Cd2SSe (space group P3m1, #156); PBE; mean atomic volume 27.9 Å³/atom